First-principles data

When a freestanding sheet of ordered Al₀.₆₂₅Ga₀.₃₇₅Te₀.₅Se₀.₅ is calculated with DFT-PBEsol (remark: doubtful), the conduction band minimum below the vacuum level is 3.93 eV.

When a sheet of WMoS4 (-2% biaxial strain in its plane) is calculated with DFT-PBE, the conduction band minimum below the vacuum level is 3.95 eV.

When a sheet of CuSbBr4 is calculated with DFT (LDA), the conduction band minimum below the vacuum level is 4.53 eV.

We ran rSCAN on a freestanding sheet of ordered HfS₀.₅Se₁.₅ and found that its conduction band minimum below the vacuum level is 5.03 eV.

We ran DFT-r2SCAN on a freestanding sheet of PbFI (+1.5% equibiaxial in-plane strain) and found that its conduction band minimum below the vacuum level is 4.25 eV.

We ran HSE06@PBE on a sheet of ZrNCl (-1.2% biaxial strain in its plane) and found that its conduction band minimum below the vacuum level is 3.76 eV.

We ran DFT-PBEsol on a freestanding sheet of Bi₃SbSe₂Te₄ (remark: doubtful) and found that its conduction band minimum below the vacuum level is 4.82 eV.

When a freestanding sheet of ordered W₀.₅Mo₀.₅O₃ (+1.5% equibiaxial in-plane strain) is calculated with PBEsol+U (remark: doubtful), the conduction band minimum below the vacuum level is 7.48 eV.

We ran DFT-PBEsol on a freestanding sheet of ordered W₀.₅Mo₀.₅Te₂ and found that its conduction band minimum below the vacuum level is 3.67 eV.

We ran LAK on a freestanding sheet of TiZrHfSe₆ (-0.75% equibiaxial in-plane strain) and found that its conduction band minimum below the vacuum level is 5.17 eV.

When a sheet of GaTe (+0.5% biaxial strain in its plane) is calculated with DFT (LDA), the conduction band minimum below the vacuum level is 3.62 eV.

When a freestanding sheet of WS₂ (+1.5% equibiaxial in-plane strain) is calculated with rVV10, the conduction band minimum below the vacuum level is 4.30 eV.

We ran DFT-PBEsol on a freestanding sheet of SnSeS (remark: doubtful) and found that its conduction band minimum below the vacuum level is 5.41 eV.

When a freestanding sheet of O₃Br is calculated with r²SCAN+D3(BJ), the conduction band minimum below the vacuum level is 7.21 eV.

We ran DFT-r2SCAN on a freestanding sheet of BN (uniaxial strain of +2.4% parallel to the shortest primitive vector) and found that its conduction band minimum below the vacuum level is 0.82 eV.

When a freestanding sheet of CdSeMoO₆ is calculated with DFT (LDA), the conduction band minimum below the vacuum level is 5.59 eV.